Computed values

monoclinic Cs1 H2 O8 P2 Sc1 [No. 14] (+4.5% [100] uniaxial strain, lateral dimensions fixed) was studied in hybrid DFT (HSE06), where its theoretical bandgap equals 6.79 eV.
tetragonal Fe1 La1 Ru1 Si2 [No. 119] was studied in DFT (PBEsol), where its wavenumber of the lowest-lying optical phonon at the Brillouin zone centre (negative if imaginary) equals 136.7 1/cm.
tetragonal Ga1 Mo1 Nb4 [No. 124] was studied in hybrid DFT (HSE06), where its formation enthalpy equals 0.06 eV atom⁻¹.
Within DFT (r2SCAN), monoclinic Be1 Cd2 S1 Se2 [No. 8] is found to have a volume of 23.3 Å³ per atom.
tetragonal O5 Pr2 S2 Zr2 [No. 139] was studied in PBEsol+SOC, where its magnetic moment equals 0.36 μB/atom.
Within LAK, tetragonal Ir1 Ru2 Sc1 [No. 123] is found to have a volume of 15.6 Å³ per atom.
Measurements on NbS2 (phase not stated) find a formation enthalpy of -356 kJ/mol (298.15 K). Within DFT (LDA), cubic niobium(IV) sulfide (NbS2) [No. 205] is found to have a formation enthalpy of -0.79 eV atom⁻¹.
orthorhombic Mg2 O3 V1 [No. 71] was studied in hybrid DFT (HSE06), where its lattice constant a equals 2.966 Å, its unit-cell edge length b equals 4.253 Å, its cell parameter along the c axis equals 9.045 Å, its D_calc equals 4.295 g/cm3, its ⟨dNN⟩ equals 2.090 Å and its shortest bond length from O to its first coordination sphere equals 2.075 Å.
Within rVV10, triclinic C6H8F4Hg2N2 [No. 2] is found to have a formation enthalpy of -0.51 eV atom⁻¹.
CsCl-type HfRu was studied in DFT (PBEsol), where its DOS within ~0.2 eV of EF equals 0.231 states/eV per atom, its mean magnitude of the group velocity on the Fermi surface equals 7.213 10⁵ m/s, its Hill-averaged shear modulus GH equals 105.0 GPa, its Hill-averaged Young's modulus equals 271.1 GPa, its C11 equals 406.4 GPa and its C12 equals 121.6 GPa.
Within DFT (PBEsol), tetragonal Au2 Cu1 Pb1 Te4 [No. 121] is found to have a theoretical bandgap of 0.00 eV.
orthorhombic ytterbium diiodide (YbI2) [No. 58] (+1.8% shear deformation between [001] and [100]) was studied in DFT (r2SCAN) (remark: doubtful: two programs disagree under PBEsol; 4f levels left out), where its theoretical bandgap equals 4.08 eV.
MnGe2 [P4/mmm] (spins alternating (001) planes) was studied in DFT (PBEsol), where its lattice constant a equals 2.846 Å, its cell parameter along the c axis equals 5.351 Å, its D_calc equals 7.670 g/cm3 and its ⟨dNN⟩ equals 2.470 Å.
Within hybrid DFT (HSE06), hexagonal N4 Ru1 Ti2 Zr1 [No. 187] (at 3 GPa) is found to have a theoretical bandgap of 0.00 eV.
RuGe2 [P4/mmm] was studied in DFT (PBEsol), where its volume equals 15.9 Å³ per atom.
Within DD-RSH-CAM, monoclinic Br1 F1 Ge1 [No. 11] (with the lattice vectors of SnFBr) is found to have a theoretical bandgap of 5.09 eV.
CaSnCl4 [C2/m] (+2.4% biaxial strain in the (100) plane) was studied in hybrid DFT (HSE06), where its theoretical bandgap equals 3.79 eV.
monoclinic Ag2 Au9 Cu1 [No. 12] ((100)-plane biaxial strain: -0.75%) was studied in hybrid DFT (HSE06), where its theoretical bandgap equals 0.00 eV.
rhombohedral Au1 F6 Ru1 [No. 166] was studied in DFT (PBEsol), where its volume equals 13.1 Å³ per atom.
orthorhombic B1 N4 Sc2 Y1 [No. 47] was studied in DFT (r2SCAN), where its formation enthalpy equals -1.06 eV atom⁻¹.
Within SCAN+rVV10, monoclinic ordered Zn0.5Hg0.5Te [No. 11] is found to have a formation enthalpy of -0.21 eV atom⁻¹.
orthorhombic As2 Ti1 W1 [No. 26] was studied in PET-OMat-S (machine-learned potential), where its formation enthalpy equals -0.43 eV atom⁻¹.
orthorhombic Co2 Fe3 Mn1 Pt4 [No. 25] was studied in PET-OMat-S (machine-learned potential), where its wavenumber of the lowest-lying optical phonon at the Brillouin zone centre (negative if imaginary) equals 53.09 1/cm.
orthorhombic Br1 F2 I3 Rb2 [No. 63] (Amm2 site ordering, fraction of unlike pairs = 50%) was studied in DFT (r2SCAN), where its formation enthalpy equals -1.56 eV atom⁻¹.